Simulation summary

MnIr6Ni5 in P4/mmm was studied in vdW-DF-cx, where its magnetization M equals 0.1 μ_B/atom. MnPTe3 in C2/m (-1% biaxial strain in the (001) plane) was studied in rev-vdW-DF2, where its magnetization M equals 0.0 μ_B/atom. Within PBE+U, MgFeCo4O8 in I-4m2 is found to have a magnetization M of 0.3 μ_B/atom. Co2PtPd in Pmmm (+1.5% biaxial strain in the (001) plane) was studied in DFT-LDA, where its magnetization M equals 1.1 μ_B/atom. BaFe2PbO6 in P4/mmm was studied in r2SCAN meta-GGA, where its magnetization M equals 0.8 μ_B/atom. LiNi2P in P-3c1 was studied in DFT (PBE), where its magnetization M equals 0.0 μ_B/atom. Within r2SCAN meta-GGA, AgNiAsO4 in Cmcm is found to have a magnetization M of 0.0 μ_B/atom. Within DFT-LDA, TiHI in P63/mmc is found to have a magnetization M of 0.0 μ_B/atom.